{"compound": "Ru2 Ta1 Te6", "space_group": "C2/m, no. 12", "method": "r²SCAN+rVV10", "ΔHf [eV atom⁻¹]": -0.29}
{"compound": "Cl6 Li1 Pu1 Sr1", "space_group": "P-31c, no. 163", "method": "r²SCAN+U", "ΔHf [eV atom⁻¹]": -2.46}
{"compound": "Hg2 Ir1 Na3 O6", "space_group": "C2/m, no. 12", "method": "r²SCAN", "ΔHf [eV atom⁻¹]": -1.06}
{"compound": "Br6 Fr2 Li1 Mo1", "space_group": "Fm-3m, no. 225", "method": "r²SCAN+U+rVV10", "ΔHf [eV atom⁻¹]": -1.55}
{"compound": "O3 Sc2", "space_group": "Pna2_1, no. 33", "experiment": "O3 Sc2 (Ia-3): formation enthalpy -1906.7 kJ/mol, or -3.9523 eV/atom (298 K)", "method": "r²SCAN", "ΔHf [eV atom⁻¹]": -3.76}
{"compound": "Ag1 Ba1 Sc1 Te3", "space_group": "P2_1/m, no. 11", "method": "r²SCAN+rVV10", "ΔHf [eV atom⁻¹]": -1.37}
{"compound": "Ba5Zn2In", "space_group": "I4/mcm", "method": "r²SCAN", "ΔHf [eV atom⁻¹]": -0.25}
{"compound": "Pt1 Rh2 Ru3", "space_group": "C2/m, no. 12", "method": "r²SCAN", "ΔHf [eV atom⁻¹]": 0.00}
{"compound": "In1 Mg1 Sn2", "space_group": "P4/mmm, no. 123", "method": "r²SCAN", "ΔHf [eV atom⁻¹]": 0.04}
{"compound": "CaCo2As2", "space_group": "P4/nmm", "method": "r²SCAN", "ΔHf [eV atom⁻¹]": -0.54}
{"compound": "Be1 Rb1 Te3 Ti1", "space_group": "P2_1/m, no. 11", "method": "r²SCAN+rVV10", "ΔHf [eV atom⁻¹]": -0.84}
{"compound": "Sc3Co8Ga", "space_group": "R3m", "method": "r²SCAN", "ΔHf [eV atom⁻¹]": -0.25}